compound, system, method, remark, energy of the transition state relative to the gas-phase reactant [eV]
reaction Ru(C6H6)(tmm)* → Ru(tmm)* + C6H6* on Ru(0001), tmm: trimethylenemethane, RPBE//rev-vdW-DF2, "the path may rise further; only an estimate, as no saddle converged", 1.37
the reaction H2O* → OH* + H* on Mo(110) precovered with 8.0 O per nm², 1.12 nm² cell, optB88-vdW//rev-vdW-DF2, "the same calculation in rev-vdW-DF2 missed its lab check on clean surfaces' barriers; the barrier may be too high, as the path starts above the reactants' lowest state; any barrier to entering the layer is left out", 0.03